{"formula": "Co3Si4", "sg": "Pnma", "xc": "r2SCAN meta-GGA", "avg. Bader charge (Co) [e]": -0.67, "avg. Bader charge (Si) [e]": 0.51}
{"formula": "Sn3Nb2Hf4C3", "sg": "C2/c", "xc": "r2SCAN meta-GGA", "avg. Bader charge (Hf) [e]": 1.64, "avg. Bader charge (Nb) [e]": 1.21, "avg. Bader charge (Sn) [e]": -0.88, "avg. Bader charge (C) [e]": -2.12}
{"formula": "LiCa2Rh3", "sg": "R-3m", "xc": "r2SCAN meta-GGA", "avg. Bader charge (Li) [e]": 0.84, "avg. Bader charge (Ca) [e]": 1.30, "avg. Bader charge (Rh) [e]": -1.14}
{"formula": "NiCu4Zn", "sg": "C2/m", "xc": "r2SCAN meta-GGA", "avg. Bader charge (Ni) [e]": -0.13, "avg. Bader charge (Cu) [e]": -0.03, "avg. Bader charge (Zn) [e]": 0.26}
{"formula": "Cu2LaSrSb2", "sg": "P-3m1", "xc": "r2SCAN+rVV10", "avg. Bader charge (Sr) [e]": 1.41, "avg. Bader charge (La) [e]": 1.49, "avg. Bader charge (Cu) [e]": -0.37, "avg. Bader charge (Sb) [e]": -1.07}
{"formula": "PtIrRuTi", "sg": "Pmmm", "xc": "r2SCAN meta-GGA", "avg. Bader charge (Ti) [e]": 1.60, "avg. Bader charge (Ru) [e]": -0.12, "avg. Bader charge (Ir) [e]": -0.66, "avg. Bader charge (Pt) [e]": -0.82}
{"formula": "Sr2LiRbI6", "sg": "R3", "xc": "r2SCAN+rVV10", "avg. Bader charge (Rb) [e]": 0.82, "avg. Bader charge (Li) [e]": 0.92, "avg. Bader charge (Sr) [e]": 1.55, "avg. Bader charge (I) [e]": -0.81}
{"formula": "NbPd5Zn", "sg": "P4/mmm", "xc": "r2SCAN meta-GGA", "avg. Bader charge (Nb) [e]": 1.55, "avg. Bader charge (Pd) [e]": -0.39, "avg. Bader charge (Zn) [e]": 0.41}
{"formula": "Co2Gd3Ge4", "sg": "C2/m", "xc": "r2SCAN meta-GGA", "avg. Bader charge (Gd) [e]": 1.47, "avg. Bader charge (Co) [e]": -0.34, "avg. Bader charge (Ge) [e]": -0.93}
{"formula": "CrBa3N3", "sg": "Cmcm", "xc": "r2SCAN meta-GGA", "avg. Bader charge (Ba) [e]": 1.23, "avg. Bader charge (Cr) [e]": 1.09, "avg. Bader charge (N) [e]": -1.59}
{"formula": "RbLa2NbO6", "sg": "C2/m", "xc": "r2SCAN meta-GGA", "avg. Bader charge (Rb) [e]": 0.84, "avg. Bader charge (La) [e]": 2.16, "avg. Bader charge (Nb) [e]": 2.71, "avg. Bader charge (O) [e]": -1.31}
{"formula": "RbBiMo2O8 (rubidium bismuth molybdate)", "sg": "P2_1/c", "xc": "r2SCAN meta-GGA", "avg. Bader charge (Rb) [e]": 0.90, "avg. Bader charge (Bi) [e]": 2.12, "avg. Bader charge (Mo) [e]": 2.73, "avg. Bader charge (O) [e]": -1.06}
{"formula": "SnCaSb", "sg": "P4/nmm", "xc": "r2SCAN+rVV10", "avg. Bader charge (Ca) [e]": 1.41, "avg. Bader charge (Sn) [e]": -0.06, "avg. Bader charge (Sb) [e]": -1.35}
{"formula": "InPO3", "sg": "P-42_1c", "xc": "r2SCAN+rVV10", "avg. Bader charge (In) [e]": 0.88, "avg. Bader charge (P) [e]": 3.85, "avg. Bader charge (O) [e]": -1.58}
{"formula": "SnRh2Zr2", "sg": "P4/mbm", "xc": "r2SCAN meta-GGA", "avg. Bader charge (Zr) [e]": 1.63, "avg. Bader charge (Rh) [e]": -1.45, "avg. Bader charge (Sn) [e]": -0.36}
{"formula": "Al2Pd4ZrY", "sg": "P-6m2", "xc": "r2SCAN meta-GGA", "avg. Bader charge (Y) [e]": 1.77, "avg. Bader charge (Zr) [e]": 1.75, "avg. Bader charge (Pd) [e]": -1.64, "avg. Bader charge (Al) [e]": 1.52}